LAK + Landauer transport predicts that the Rh/S/Rh sandwich with fcc (111) leads and an S coverage of 7.1 atoms/nm² (bottom to top, close-packed rows parallel, leads twinned) (remark: the same calculation in r2SCAN missed its lab check on sharp joins of pure metals; an idealized interface) has an areal resistance of 0.652 fΩ m², a mean electron reflectance of 59.1 % and an area-normalised Landauer conductance, G/A of 0.9066 ×10¹⁵ S/m².

r²SCAN + Landauer transport predicts that the Σ73 (830)[001] symmetric tilt grain boundary in fcc Cu (remark: this method missed its lab check) has an areal resistance of 0.154 fΩ m², a mean electron reflectance of 15.0 % and an area-normalised Landauer conductance, G/A of 0.9765 ×10¹⁵ S/m².

PBEsol + Landauer transport gives the Σ55 (9-52)[11-2] symmetric tilt grain boundary in bcc W (remark: the same calculation in r2SCAN missed its lab check) an areal resistance of 1.47 fΩ m², a mean electron reflectance of 57.7 % and an area-normalised Landauer conductance, G/A of 0.3915 ×10¹⁵ S/m².

LAK + Landauer transport gives the Σ5(310) symmetric tilt grain boundary with tilt axis [001] in fcc aluminum (remark: the same calculation in r2SCAN missed its lab check) an areal resistance of 0.353 fΩ m², a mean electron reflectance of 33.2 % and an area-normalised Landauer conductance, G/A of 0.9413 ×10¹⁵ S/m².

r²SCAN + Landauer transport gives the C11b-MoSi2(110)/N (11.3 nm⁻²)/C11b-MoSi2(110) stack (stack order bottom → top, close-packed rows ∥) (remark: this method missed its lab check on sharp joins of pure metals; an idealized interface; sensitive to the cell, as the crystal has few channels; a lower structure may exist) an areal resistance of 38.7 fΩ m², a mean electron reflectance of 81.4 % and an area-normalised Landauer conductance, G/A of 0.02104 ×10¹⁵ S/m².

r²SCAN + Landauer transport gives the O-intercalated hcp Ru(10-10) / hcp Ru(10-10) junction at 3.5 O atoms per nm² (stack order bottom → top, close-packed rows ∥) (remark: this method missed its lab check on sharp joins of pure metals; an idealized interface) an areal resistance of 0.358 fΩ m², a mean electron reflectance of 33.6 % and an area-normalised Landauer conductance, G/A of 0.9387 ×10¹⁵ S/m².

r²SCAN + Landauer transport gives the fluorite-type NiSi2(111)/O (3.2 nm⁻²)/NiSi2(111) junction with both leads Si-terminated (bottom to top, close-packed rows parallel, leads twinned) (remark: this method missed its lab check on sharp joins of pure metals; an idealized interface) an areal resistance of 6.35 fΩ m², a mean electron reflectance of 78.4 % and an area-normalised Landauer conductance, G/A of 0.1235 ×10¹⁵ S/m².

LAK + Landauer transport gives the Σ11 (332)[1-10] symmetric tilt grain boundary in bcc Nb (remark: the same calculation in r2SCAN missed its lab check) an areal resistance of 0.527 fΩ m², a mean electron reflectance of 49.3 % and an area-normalised Landauer conductance, G/A of 0.9354 ×10¹⁵ S/m².

LAK + Landauer transport predicts that the (20-23)[1-210] symmetrical tilt boundary in hexagonal close-packed hafnium (remark: the same calculation in r2SCAN missed its lab check) has an areal resistance of 2.18 fΩ m², a mean electron reflectance of 53.4 % and an area-normalised Landauer conductance, G/A of 0.2452 ×10¹⁵ S/m².

r²SCAN + Landauer transport predicts that the Σ17 (223)[1-10] symmetric tilt grain boundary in fcc Ir (remark: this method missed its lab check; may not be converged) has an areal resistance of 0.535 fΩ m², a mean electron reflectance of 51.0 % and an area-normalised Landauer conductance, G/A of 0.9525 ×10¹⁵ S/m².